Simulation summary

Hf3Si2 (space group P4/mbm) | BEEF-vdW, with its ensemble's spread | formation energy: -0.78 eV/atom